pair of neutral Ti and V atoms in vacuum, lowest electronic state found, head-on collision, vs. center-of-mass energy
functional: scalar-relativistic ωB97M-V
remark: not checked against measurements
r_min at 1 eV: 1.536 Å
r_min at 3 eV: 1.448 Å
r_min at 10 eV: 1.303 Å
r_min at 30 eV: 1.123 Å
r_min at 100 eV: 0.895 Å
r_min at 300 eV: 0.692 Å

an isolated pair of neutral C and F atoms, lowest electronic state found, head-on collision, by centre-of-mass energy
functional: scalar-relativistic LDA
remark: not checked against measurements
r_min at 1 eV: 0.903 Å
r_min at 3 eV: 0.877 Å
r_min at 10 eV: 0.812 Å
r_min at 30 eV: 0.707 Å
r_min at 100 eV: 0.554 Å
r_min at 300 eV: 0.3989 Å

pair of neutral Co and Ir atoms in vacuum, lowest electronic state found, head-on collision, vs. center-of-mass energy
functional: scalar-relativistic PBE0
remark: not checked against measurements; lacks spin-orbit coupling, which matters here
r_min at 1 eV: 1.714 Å
r_min at 3 eV: 1.642 Å
r_min at 10 eV: 1.486 Å
r_min at 30 eV: 1.294 Å
r_min at 100 eV: 1.064 Å

pair of neutral Li and Cr atoms in vacuum, lowest electronic state found, head-on collision, vs. center-of-mass energy
functional: scalar-relativistic CCSD(T)
remark: not checked against measurements
r_min at 10 eV: 1.144 Å
r_min at 30 eV: 0.874 Å
r_min at 100 eV: 0.621 Å
r_min at 300 eV: 0.4177 Å
r_min at 1000 eV: 0.2572 Å
r_min at 3000 eV: 0.1443 Å